Computed values

Formula, Space group, System, Theory, Remark, Result
TiNbVBi, I4/mmm, -, r²SCAN, -, electronic DOS in a window of about ±0.2 eV centered on the Fermi energy 0.712 states/eV per atom
Ta-Fe-Ir compound TaFeIr₂, I4̄m2, -, r²SCAN+rVV10, not the ground state, electronic DOS in a window of about ±0.2 eV centered on the Fermi energy 0.604 states/eV per atom; Fermi velocity averaged over the Fermi surface 3.267 10⁵ m/s; spin polarization P close to the Fermi level -25.44 %; maximum spin magnetic moment on a single atom 2.991 μ_B
vanadium lead oxide (VPbO₂), R3̄m, uniaxially strained by +3% along [11̄00], r²SCAN, -, "electronic DOS in a window of about ±0.2 eV centered on the Fermi energy 0.440 states/eV per atom; Fermi velocity averaged over the Fermi surface 3.668 10⁵ m/s; spin polarization P close to the Fermi level 83.15 %; maximum spin magnetic moment on a single atom 1.599 μ_B; uniaxial stress (+ tensile, − compressive) -0.111 GPa"
Ta₂CN, P3̄m1, -, HSE, -, electronic DOS in a window of about ±0.2 eV centered on the Fermi energy 0.352 states/eV per atom
indium gallium telluride (In₂GaTe₃), P3̄m1, (0001)-plane biaxial strain: -1%, vdW-DF2, -, electronic DOS in a window of about ±0.2 eV centered on the Fermi energy 0.467 states/eV per atom; average in-plane stress (σxx + σyy)/2 (tensile > 0) -0.516 GPa
Pb2TiNbO6, P4/mmm, +2% biaxial strain in the (001) plane, SCAN+rVV10, -, electronic DOS in a window of about ±0.2 eV centered on the Fermi energy 0.269 states/eV per atom; strain energy 11.21 meV per atom; average in-plane stress (σxx + σyy)/2 (tensile > 0) 6.904 GPa
cobalt palladium silicide (Co₂PdSi₂), P4/mbm, -, r²SCAN, -, electronic DOS in a window of about ±0.2 eV centered on the Fermi energy 0.512 states/eV per atom
Sc-Ir-Au compound Sc₄Ir₂Au, R3̄m, -, HISS, -, electronic DOS in a window of about ±0.2 eV centered on the Fermi energy 0.414 states/eV per atom
tungsten titanium carbide (WTiC), P3̄m1, -, r²SCAN, -, "electronic DOS in a window of about ±0.2 eV centered on the Fermi energy 0.579 states/eV per atom; isotropically averaged Drude plasma energy 3.481 eV; Drude ħω_p (ab-plane component) 3.769 eV; c-axis unscreened plasma energy 2.819 eV; bulk resistivity × MFP, directional mean 13.05 10⁻¹⁶ Ω m²; basal-plane ρλ 11.09 10⁻¹⁶ Ω m²"
Nb-Cr compound Nb₃Cr, P4/mmm, -, HSE, -, electronic DOS in a window of about ±0.2 eV centered on the Fermi energy 0.825 states/eV per atom; Fermi velocity averaged over the Fermi surface 5.632 10⁵ m/s
Er3InO, Pm-3m, on the lattice of Sc3InO, r²SCAN+SOC, -, electronic DOS in a window of about ±0.2 eV centered on the Fermi energy 1.208 states/eV per atom; maximum spin magnetic moment on a single atom 2.637 μ_B; max. abs. orbital moment on a single atom 1.051 μ_B
Ti3AlC, Pm-3m, +2.25% uniaxial strain along [110], r²SCAN-L, -, "electronic DOS in a window of about ±0.2 eV centered on the Fermi energy 0.635 states/eV per atom; strain energy 5.046 meV per atom; uniaxial stress (+ tensile, − compressive) 5.091 GPa"
manganese cobalt germanide (Mn₃Co₄Ge), I4/mmm, -, r²SCAN, -, electronic DOS in a window of about ±0.2 eV centered on the Fermi energy 0.586 states/eV per atom; spin polarization P close to the Fermi level 82.96 %; maximum spin magnetic moment on a single atom 3.143 μ_B
1T-vanadium diselenide, -, uniaxially strained by -2% along [0001], HSE06+D3(BJ), -, "electronic DOS in a window of about ±0.2 eV centered on the Fermi energy 0.221 states/eV per atom; spin polarization P close to the Fermi level 81.99 %; maximum spin magnetic moment on a single atom 1.289 μ_B; strain energy 1.223 meV per atom; uniaxial stress (+ tensile, − compressive) -0.988 GPa"
Au-Ag compound AuAg, P6̄m2, -, DFT-LDA, -, electronic DOS in a window of about ±0.2 eV centered on the Fermi energy 0.290 states/eV per atom; Fermi velocity averaged over the Fermi surface 12.51 10⁵ m/s
Ga₂AlN₂P, P3m1, (112̄0)-plane biaxial strain: -2%, DFT-LDA, -, electronic DOS in a window of about ±0.2 eV centered on the Fermi energy 0.071 states/eV per atom